Compound; Space group; Case; Theory; Workfunction [eV]
Nb₄B₂SnGe; P6̄m2, No. 187; (112̄0)-oriented surface, 4.9 Å slab; r²SCAN+SOC; 3.9